{"compound": "monoclinic hafnium dioxide", "system": "Ru interstitial (Ru_i), net spin 0 μB at charge 0 and 1 μB at charge -1, in a metastable form at charge -1", "method": "HSE06 hybrid DFT", "remark": "one charge is never the lowest (negative U); the host also self-traps holes; such energies were too low in their lab check", "vertical luminescence energy for valence-band hole capture, initial defect charge -1 [eV]": 4.87}
{"compound": "SiO2 on the (0001) and (000-1) surfaces of 4H-SiC", "system": "O atom (bonded to 1 C at 1.45 Å and 1 Si at 1.68 Å with an angle of 120°; 4.1 Å from the defect's centre; 0.5 Å into the amorphous SiO2 from the interface at the C face (000-1) of 4H-SiC) at an O vacancy (charge -1; spin moment 1 μB; 1.7 Å into the amorphous SiO2 from the interface at the C face (000-1) of 4H-SiC) in a stack", "method": "HSE06 hybrid DFT", "remark": "one small model of the interface", "ground-state intrinsic atomic orbital (IAO) charge on the oxygen atom [e]": -0.67}